1. α-cristobalite SiO$_{2}$(101) surface with a single-silanol density of 4.9 nm⁻², reaction O-SiHCl2* + OH → O-SiHCl(OH)* + Cl (ligand's substitution by a radical; following O-H* + SiHCl3 → O-SiHCl2* + HCl; the grafted Si is bonded to one O of the surface), 1.63 nm² cell: r2SCAN+rVV10 (remark: not checked against measurements; an electron probably moves on adsorption; the surface has already gained unpaired spins) adsorption energy before reaction (negative if bound) -1.27 eV